DFT results

| Formula | Case | Method | Remark | Uncorrected ΔE_ox (stoichiometric → oxidised interface, vs. O₂ at 0 K) [eV per O added] |
|---|---|---|---|---|
| a shorted capacitor of wurtzite Al0.67Sc0.33N (0001) between Al(111) electrodes | 8 cation planes thick, ordered alloy with zigzag chains of the rarer cation, fcc Al strained to fit the film, abrupt single-domain model, with 1/3 O added for each outermost cation at its top interface, polarized toward the top interface | PBEsol on r2SCAN+rVV10 geometries | not checked against measurements; an electrode reconstructed; an electrode reconstructed in the reference capacitor; includes any change in the interface's reconstruction | -4.56 |
| ferroelectric Pca2_1 Hf₀.₅Zr₀.₅O₂(001) film sandwiched between Mo(110) electrodes under short-circuit conditions | t = 8 cation layers, ordered alloy, bcc Mo strained to film, monodomain, abrupt interfaces, P = 0 for cubic fluorite, +1/2 O per outermost cation at top interface, P down (away from top) | PBEsol with a finer k-mesh on r2SCAN+rVV10 geometries | not checked against measurements; includes any change in the interface's reconstruction | -4.00 |
| ferroelectric Pca2_1 Hf₀.₅Zr₀.₅O₂(111) film sandwiched between Ru(0001) electrodes under short-circuit conditions | 6 cation planes thick, ordered alloy, hcp Ru strained to fit the film, abrupt single-domain model, polarization counted from cubic fluorite, with 1 O added for each outermost cation at its top interface, polarized toward the top interface | RPBE on r2SCAN+rVV10 geometries | not checked against measurements; includes any change in the interface's reconstruction | -2.15 |
| ferroelectric Pca2_1 Hf₀.₅Zr₀.₅O₂(001) film sandwiched between W(110) electrodes under short-circuit conditions | abrupt-interface single-domain slab with 8 cation planes, ordered cation arrangement, film lattice imposed in plane on bcc W, zero of polarization at cubic fluorite, 1/2 O inserted at the top interface per topmost cation, P toward the top electrode | r2SCAN+rVV10 | not checked against measurements; includes any change in the interface's reconstruction | -4.29 |
| zero-bias junction of FE Hf₀.₅Zr₀.₅O₂(001) (Pca2_1) with Ti-terminated TiN(111) on both sides | single-domain ordered alloy with 8 cation layers, abrupt contacts to rock-salt TiN strained to the film's lattice, zero of polarization at cubic fluorite, polarized away from the top contact, where 1/6 O is added per outermost cation | PBEsol with a finer k-mesh on r2SCAN+rVV10 geometries | not checked against measurements; the film became distorted at an interface; the reference film became distorted at an interface; includes any change in the interface's reconstruction | -5.19 |